Ba2Pd6ZnGe (C2/m, no. 12) by r²SCAN (remark: metallic, and in good metals electrons carry most of the heat) → ratio of bulk modulus to shear modulus 2.74, P-wave velocity VP 3.76 km/s, transverse acoustic velocity 1.86 km/s, mean sound speed 2.09 km/s, Debye temperature (ΘD) 223 K, minimum lattice thermal conductivity κ_min 0.54 W/(m K)
Pt3AuO6 (Cmmm) by r²SCAN (remark: metallic, and in good metals electrons carry most of the heat) → ratio of bulk modulus to shear modulus 5.33, P-wave velocity VP 4.74 km/s, transverse acoustic velocity 1.84 km/s, mean sound speed 2.08 km/s, Debye temperature (ΘD) 272 K, minimum lattice thermal conductivity κ_min 0.90 W/(m K)
YScCF2 (P3m1) by r²SCAN → ratio of bulk modulus to shear modulus 1.76, P-wave velocity VP 6.94 km/s, transverse acoustic velocity 3.95 km/s, mean sound speed 4.39 km/s, Debye temperature (ΘD) 551 K, minimum lattice thermal conductivity κ_min 1.5 W/(m K)
Cs2SeCl6 (Fm-3m, no. 225) by r²SCAN+rVV10 → ratio of bulk modulus to shear modulus 1.77, P-wave velocity VP 2.84 km/s, transverse acoustic velocity 1.61 km/s, mean sound speed 1.79 km/s, Debye temperature (ΘD) 173 K, minimum lattice thermal conductivity κ_min 0.35 W/(m K)
TaO2 (P21/c, no. 14) by r²SCAN → ratio of bulk modulus to shear modulus 2.66, P-wave velocity VP 6.14 km/s, transverse acoustic velocity 3.07 km/s, mean sound speed 3.45 km/s, Debye temperature (ΘD) 453 K, minimum lattice thermal conductivity κ_min 1.3 W/(m K)
Ba6IrO2 (C2/c) by r²SCAN+rVV10 (remark: metallic, and in good metals electrons carry most of the heat) → ratio of bulk modulus to shear modulus 1.75, P-wave velocity VP 2.02 km/s, transverse acoustic velocity 1.15 km/s, mean sound speed 1.28 km/s, Debye temperature (ΘD) 109 K, minimum lattice thermal conductivity κ_min 0.20 W/(m K)
LaY5Au4 (P4/mmm, no. 123) by r²SCAN (remark: metallic, and in good metals electrons carry most of the heat) → ratio of bulk modulus to shear modulus 2.10, P-wave velocity VP 3.40 km/s, transverse acoustic velocity 1.83 km/s, mean sound speed 2.05 km/s, Debye temperature (ΘD) 207 K, minimum lattice thermal conductivity κ_min 0.45 W/(m K)
Ba8PdO2 (C2/m) by r²SCAN+rVV10 (remark: metallic, and in good metals electrons carry most of the heat) → ratio of bulk modulus to shear modulus 1.93, P-wave velocity VP 2.14 km/s, transverse acoustic velocity 1.18 km/s, mean sound speed 1.32 km/s, Debye temperature (ΘD) 107 K, minimum lattice thermal conductivity κ_min 0.19 W/(m K)
Y2RuCuC (P4/mmm, no. 123) by r²SCAN (remark: metallic, and in good metals electrons carry most of the heat) → ratio of bulk modulus to shear modulus 1.99, P-wave velocity VP 5.59 km/s, transverse acoustic velocity 3.07 km/s, mean sound speed 3.42 km/s, Debye temperature (ΘD) 384 K, minimum lattice thermal conductivity κ_min 0.93 W/(m K)
BaFe2Se4 (I4/m, no. 87) by r²SCAN → ratio of bulk modulus to shear modulus 2.03, P-wave velocity VP 2.96 km/s, transverse acoustic velocity 1.62 km/s, mean sound speed 1.80 km/s, Debye temperature (ΘD) 181 K, minimum lattice thermal conductivity κ_min 0.39 W/(m K)
Sc4PdCu2Al (R-3m, no. 166) by r²SCAN (remark: metallic, and in good metals electrons carry most of the heat) → ratio of bulk modulus to shear modulus 2.39, P-wave velocity VP 5.42 km/s, transverse acoustic velocity 2.81 km/s, mean sound speed 3.15 km/s, Debye temperature (ΘD) 358 K, minimum lattice thermal conductivity κ_min 0.90 W/(m K)
NbPd2Pt5 (I4/mmm, no. 139) by r²SCAN (remark: metallic, and in good metals electrons carry most of the heat) → ratio of bulk modulus to shear modulus 3.15, P-wave velocity VP 4.42 km/s, transverse acoustic velocity 2.09 km/s, mean sound speed 2.35 km/s, Debye temperature (ΘD) 281 K, minimum lattice thermal conductivity κ_min 0.77 W/(m K)